Computed values

r²SCAN run on Be2HfF8 (space group P-4n2, #118) finished: energy of formation = -3.71 eV per atom
r²SCAN run on CsC9 (space group P6/mmm) finished: energy of formation = -0.05 eV per atom